Ti3ReRh2 (P4/mmm) was studied in r²SCAN, where its mean Bader effective charge Q_B of Ti equals 1.44 e, its mean Bader effective charge Q_B of Re equals -1.51 e and its mean Bader effective charge Q_B of Rh equals -1.40 e.

Within r²SCAN, Y₆P₅S (C2/m, monoclinic) is found to have a Fermi-level DOS projected onto Y 4d orbitals (per eV per Y atom) of 0.25, a Fermi-level DOS projected onto P 3p orbitals (per eV per P atom) of 0.055 and a Fermi-level DOS projected onto S 3p orbitals (per eV per S atom) of 0.036.

SrMg9In3 (C2/m) was studied in r²SCAN, where its bare plasma frequency ω_pl equals 4.82 eV, its square root of the mean-square Fermi velocity equals 7.86 ×10⁵ m/s, its product of resistivity and mean free path equals 18.0 ×10⁻¹⁶ Ω m², its minimum plasma frequency equals 4.11 eV, its maximum plasma frequency equals 5.96 eV and its product of resistivity and electron mean free path along the most favourable axis equals 13.3 ×10⁻¹⁶ Ω m².

Within r²SCAN, V₂CS (R-3m, rhombohedral) is found to have a perceptual lightness L* of 76, an a* (CIELAB colour) of -1, a color parameter b* of 7 and a C* (CIELAB color) of 7.

K3CrS3 (C2/m) was studied in r²SCAN+rVV10, where its spacing between the uppermost valence band and the next one of like spin equals 0.05 eV.

Within HSE06, KZnScCl₆ (P-31c, trigonal) is found to have a calculated E_gap of 5.3 eV.

CaGaAl (C2/m) was studied in r²SCAN, where its real part of the dielectric function at 633 nm equals 7.2 and its imaginary permittivity ε″ at 633 nm equals 29.

Sn₄SbAsTe₂ (P2/m, monoclinic) was studied in r²SCAN+rVV10, where its tellurium 5s band centre (filled states only, Fermi level at zero) equals -11.44 eV, its tellurium 5p occupation number per atom equals 4.2 and its tellurium 5p band centre (filled states only, Fermi level at zero) equals -3.03 eV.

Within r²SCAN+rVV10, AuGe4Te5 (I4/mmm) is found to have a real part of the dielectric function at 633 nm of -33 and an imaginary permittivity ε″ at 633 nm of 35.

Ca₂Ru₂Ge₂C (C2/m, monoclinic) was studied in r²SCAN, where its ruthenium 4d occupation number per atom equals 7.4, its ruthenium 4d band centre (filled states only, Fermi level at zero) equals -2.92 eV, its germanium 4s occupation number per atom equals 1.5, its germanium 4s band centre (filled states only, Fermi level at zero) equals -8.92 eV, its germanium 4p occupation number per atom equals 3.2 and its germanium 4p band centre (filled states only, Fermi level at zero) equals -2.99 eV.

LaAcH₆ (R-3m, rhombohedral) was studied in r²SCAN, where its E(VB) − E(VB−1) equals 2.39 eV.

LiSnSbCl₆ (P312, trigonal) was studied in r²SCAN+rVV10, where its hull distance equals 53 meV per atom, its cohesive energy per atom equals 3.06 eV/atom, its density equals 3.26 g/cm³ and its E_form (SOC) equals -1.306 eV/atom.